* OF₂ (#62), pressurized to 6 GPa: HSEsol calculated E_g 4.82 eV
* LaCdPb (#186): LAK N(E) within ~0.2 eV of E_F 0.591 states/eV per atom
* CrPS3 (C2/m), on the lattice of CrPSe3: HSE06 highest spin moment of any atom 3.185 μ_B
* Ni2Ge2TeSe (P21): LDA calculated E_g 0.00 eV